[DFT (PBEsol)] Ba2PCl [No. 166], under uniaxial strain of +1.6% in the [11-20] direction (remark: doubtful): average high-frequency dielectric constant = 5.890, long-wavelength refractive index n∞ averaged over polarisation directions = 2.427
[DFT (PBEsol)] FeO [No. 225], +0.5% (001) biaxial strain: net magnetic moment μ = 2.00 Bohr magnetons per atom